Simulation summary

compound, symmetry, system, theory, remark, result
Mg-La-In compound Mg2La8In, No. 12, -, PBEsol, -, volume 32.1 Å³/atom
γ-TeO2, P212121, "(100) surface, 8.6 Å film", HISS, doubtful: it includes the strain energy of another functional's geometry, surface energy 0.55 J/m2
SrZnOTe, No. 186, "(11-20) surface plane, 10.4 Å thin film", HISS, doubtful: it includes the strain energy of another functional's geometry, surface energy 0.46 J/m2
MgHgZn2Te2Se2, No. 1, -, PET-MAD-S 1.6+D3(BJ) (machine-learned potential), -, transverse speed of sound in a polycrystal 1.871 km/s; elastic Debye temperature 206.3 K
Ta-Ni-Ga compound TaNi4Ga, No. 12, "(010) surface plane, 7.8 Å thin film", HSE06, -, work function 4.60 eV
Cs2TcBr4I2, No. 139, "(101) surface plane, 12.4 Å thin film", MS-PBEl, -, theoretical band gap 0.00 eV
scandium indium aluminum nitride (Sc2InAlN4), No. 25, "C substituting for N (C_N) (site 1 of 8), dopant: C, 6.25%", r²SCAN, "doubtful: the moment doesn't fit the electron count, so bands are partly filled on this k-mesh", theoretical widest gap near the Fermi level 0.888 eV; theoretical gap between filled and empty levels 0.000 eV
ordered MoAs0.25P1.75, No. 1, -, TASK, -, density of states within about 0.4 eV of the Fermi level 0.153 states/eV per atom
SnGeSi4N8, Pm, -, TPSS, -, theoretical band gap 2.84 eV
In5AlSb6, P-4m2, "neutral Sb-on-In antisite (site 2 of 3), 24-atom cell", HSE06, -, theoretical gap between filled and empty levels 0.060 eV
BeZn3O4, Pmn21, "Ag substituting for Zn (site 1 of 2), 1 in 12", DD-RSH-CAM, -, theoretical gap between filled and empty levels 2.666 eV; net spin moment of the cell 1 μB; largest spin moment on one atom 0.472 μB
lanthanum iridium zinc germanide (La2Ir4ZnGe3), No. 115, "Ga substituting for Zn (Ga_Zn), site fraction 1/4", r²SCAN, -, density of states within about 0.4 eV of the Fermi level 0.515 states/eV per atom